Calculated properties

Calculations on a (001) thin film of La3RhSe2 (~9 Å thick, indexed on the ordered crystal's axes) with DFT-HSE06 yield a WF of 2.64 eV.
Calculations on YCo2Ge2(100) (P4/nmm) (8.0-Å-thick slab) with DFT-HSE06 yield a WF of 4.10 eV.
Calculations on the (11-20) surface of BaAuZnIn (R3m) (11.4 Å film) with DFT-PBEsol yield a WF of 3.31 eV.
Calculations on the (100) surface of LaAuGaAl2 (Imm2) (4.3 Å film) with HSE03 yield a WF of 4.15 eV.